compound  method  remark  result
single Hf adatom at a close-packed step on vicinal Ta(110)  r²SCAN+rVV10  this method missed its lab check on barriers; the program warned about an electronic state; the slab's magnetism may be an artefact  terrace hopping barrier, upper terrace 0.330 eV; migration barrier along the step bottom, by hopping 0.373 eV; hopping barrier for interlayer transport down the step, measured from the upper-edge site 1.661 eV; step-down diffusion barrier via atomic exchange, relative to the upper-edge site 0.513 eV
single Ir atom adsorbed at the B step edge (triangular microfacet) of Ag(111)  DFT-PBEsol  the same calculation in r2SCAN+rVV10 missed its lab check on barriers; the adatom is metastable, as it's lower once it enters or rearranges the surface; functionals disagree on its spin  terrace hopping barrier, upper terrace 0.102 eV; migration barrier along the step bottom, by hopping 0.586 eV; hopping barrier for interlayer transport down the step, measured from the upper-edge site 0.952 eV; step-edge (Ehrlich–Schwoebel) barrier for interlayer hopping, descent saddle minus terrace saddle 0.850 eV
single Cr atom adsorbed at an A-type, square-microfaceted step of Al(111)  DFT-PBEsol  the same calculation in r2SCAN+rVV10 missed its lab check on barriers  terrace hopping barrier, upper terrace 0.038 eV; migration barrier along the step bottom, by hopping 0.413 eV; hopping barrier for interlayer transport down the step, measured from the upper-edge site 0.519 eV; step-edge (Ehrlich–Schwoebel) barrier for interlayer hopping, descent saddle minus terrace saddle 0.374 eV; step-down diffusion barrier via atomic exchange, relative to the upper-edge site 0.051 eV; excess energy of the exchange-descent transition state over the terrace-diffusion transition state -0.093 eV
single Sb adatom at a close-packed step on vicinal V(110)  r²SCAN+rVV10  this method missed its lab check on barriers  terrace hopping barrier, upper terrace 0.329 eV; migration barrier along the step bottom, by hopping 0.455 eV; hopping barrier for interlayer transport down the step, measured from the upper-edge site 1.231 eV; step-edge (Ehrlich–Schwoebel) barrier for interlayer hopping, descent saddle minus terrace saddle 1.057 eV; step-down diffusion barrier via atomic exchange, relative to the upper-edge site 0.218 eV; excess energy of the exchange-descent transition state over the terrace-diffusion transition state 0.043 eV
single Cu atom adsorbed at an A-type, square-microfaceted step of Os(0001)  r²SCAN+rVV10  this method missed its lab check on barriers  terrace hopping barrier, upper terrace 0.164 eV; migration barrier along the step bottom, by hopping 0.674 eV; hopping barrier for interlayer transport down the step, measured from the upper-edge site 0.277 eV; step-edge (Ehrlich–Schwoebel) barrier for interlayer hopping, descent saddle minus terrace saddle 0.104 eV
a single Hf adatom at a close-packed step of Ir(100)  DFT-PBEsol  the same calculation in r2SCAN+rVV10 missed its lab check on barriers  terrace hopping barrier, upper terrace 1.214 eV; migration barrier along the step bottom, by hopping 0.732 eV; hopping barrier for interlayer transport down the step, measured from the upper-edge site 1.969 eV; step-edge (Ehrlich–Schwoebel) barrier for interlayer hopping, descent saddle minus terrace saddle 0.912 eV; step-down diffusion barrier via atomic exchange, relative to the upper-edge site 1.657 eV; excess energy of the exchange-descent transition state over the terrace-diffusion transition state 0.601 eV
single Ru adatom at a close-packed step on vicinal Nb(110)  RPBE  the same calculation in r2SCAN+rVV10 missed its lab check on barriers; the adatom is metastable, as it's lower once it enters or rearranges the surface; the slab's magnetism may be an artefact  terrace hopping barrier, upper terrace 0.425 eV; migration barrier along the step bottom, by hopping 0.425 eV; hopping barrier for interlayer transport down the step, measured from the upper-edge site 1.406 eV; step-edge (Ehrlich–Schwoebel) barrier for interlayer hopping, descent saddle minus terrace saddle 0.968 eV; step-down diffusion barrier via atomic exchange, relative to the upper-edge site 0.526 eV; excess energy of the exchange-descent transition state over the terrace-diffusion transition state 0.088 eV
single Mo atom adsorbed at an A-type, square-microfaceted step of Pt(111)  RPBE  the same calculation in r2SCAN+rVV10 missed its lab check on barriers; the adatom is metastable, as it's lower once it enters or rearranges the surface; it may sink or react before it hops; functionals disagree on its spin  terrace hopping barrier, upper terrace 0.236 eV; migration barrier along the step bottom, by hopping 0.988 eV; hopping barrier for interlayer transport down the step, measured from the upper-edge site 0.953 eV; step-edge (Ehrlich–Schwoebel) barrier for interlayer hopping, descent saddle minus terrace saddle 0.553 eV; step-down diffusion barrier via atomic exchange, relative to the upper-edge site 0.080 eV; excess energy of the exchange-descent transition state over the terrace-diffusion transition state -0.320 eV
a single Cu adatom at an A step (with a square microfacet) of Re(0001)  RPBE  the same calculation in r2SCAN+rVV10 missed its lab check on barriers  terrace hopping barrier, upper terrace 0.150 eV; migration barrier along the step bottom, by hopping 0.539 eV; hopping barrier for interlayer transport down the step, measured from the upper-edge site 0.270 eV; step-edge (Ehrlich–Schwoebel) barrier for interlayer hopping, descent saddle minus terrace saddle 0.152 eV; step-down diffusion barrier via atomic exchange, relative to the upper-edge site 0.893 eV; excess energy of the exchange-descent transition state over the terrace-diffusion transition state 0.775 eV
single Au atom adsorbed at the B step edge (triangular microfacet) of Rh(111)  DFT-PBEsol  the same calculation in r2SCAN+rVV10 missed its lab check on barriers  terrace hopping barrier, upper terrace 0.144 eV; migration barrier along the step bottom, by hopping 0.591 eV; hopping barrier for interlayer transport down the step, measured from the upper-edge site 0.434 eV; step-edge (Ehrlich–Schwoebel) barrier for interlayer hopping, descent saddle minus terrace saddle 0.263 eV; step-down diffusion barrier via atomic exchange, relative to the upper-edge site 0.797 eV; excess energy of the exchange-descent transition state over the terrace-diffusion transition state 0.625 eV
single Fe adatom at a close-packed step on vicinal W(110)  r²SCAN+rVV10  this method missed its lab check on barriers; the slab's magnetism may be an artefact  terrace hopping barrier, upper terrace 0.509 eV; migration barrier along the step bottom, by hopping 0.587 eV; hopping barrier for interlayer transport down the step, measured from the upper-edge site 1.068 eV; step-edge (Ehrlich–Schwoebel) barrier for interlayer hopping, descent saddle minus terrace saddle 0.824 eV; step-down diffusion barrier via atomic exchange, relative to the upper-edge site 1.629 eV; excess energy of the exchange-descent transition state over the terrace-diffusion transition state 1.384 eV
single Ir atom adsorbed at the B step edge (triangular microfacet) of Pd(111)  DFT-PBEsol  the same calculation in r2SCAN+rVV10 missed its lab check on barriers; the adatom is metastable, as it's lower once it enters or rearranges the surface  terrace hopping barrier, upper terrace 0.076 eV; migration barrier along the step bottom, by hopping 0.719 eV; hopping barrier for interlayer transport down the step, measured from the upper-edge site 0.826 eV; step-edge (Ehrlich–Schwoebel) barrier for interlayer hopping, descent saddle minus terrace saddle 0.728 eV; step-down diffusion barrier via atomic exchange, relative to the upper-edge site 0.021 eV; excess energy of the exchange-descent transition state over the terrace-diffusion transition state -0.077 eV
single Zr adatom at a close-packed step on vicinal Mo(110)  r²SCAN+rVV10  this method missed its lab check on barriers; the slab's magnetism may be an artefact  terrace hopping barrier, upper terrace 0.314 eV; migration barrier along the step bottom, by hopping 0.461 eV; hopping barrier for interlayer transport down the step, measured from the upper-edge site 1.468 eV; step-edge (Ehrlich–Schwoebel) barrier for interlayer hopping, descent saddle minus terrace saddle 1.566 eV; step-down diffusion barrier via atomic exchange, relative to the upper-edge site 0.973 eV; excess energy of the exchange-descent transition state over the terrace-diffusion transition state 1.071 eV
single Sn atom adsorbed at an A-type, square-microfaceted step of Cu(111)  DFT-PBEsol  the same calculation in r2SCAN+rVV10 missed its lab check on barriers  terrace hopping barrier, upper terrace 0.040 eV; migration barrier along the step bottom, by hopping 0.233 eV; hopping barrier for interlayer transport down the step, measured from the upper-edge site 0.523 eV; step-edge (Ehrlich–Schwoebel) barrier for interlayer hopping, descent saddle minus terrace saddle 0.445 eV; step-down diffusion barrier via atomic exchange, relative to the upper-edge site 0.230 eV; excess energy of the exchange-descent transition state over the terrace-diffusion transition state 0.151 eV
single Co atom adsorbed at the B step edge (triangular microfacet) of Ti(0001)  r²SCAN+rVV10  this method missed its lab check on barriers; the program warned about an electronic state  terrace hopping barrier, upper terrace 0.154 eV; step-edge (Ehrlich–Schwoebel) barrier for interlayer hopping, descent saddle minus terrace saddle 0.938 eV; excess energy of the exchange-descent transition state over the terrace-diffusion transition state -0.083 eV